Simulation summary

Compound, System, Theory, Remark, Ru–O bond length [Å], min. Ru-Ru bond distance [Å], Length of the longest ruthenium–ruthenium bond [Å], d(Ru–F_ads) [Å]
"Ru(0001), with a quarter layer of O in hcp hollows (2×2)", "surface Ru atom (bonded to O and 9 Ru, and to F of the adsorbate; 1.1 Å below the adsorbate-free surface's top heavy atom) beside reacted SF6 (split into F3S (with no bond to the surface) and 3 × F (on Ru)), coverage 0.99 per nm²", r2SCAN+rVV10, other products may be lower, 2.00, 2.57, 2.80, 2.21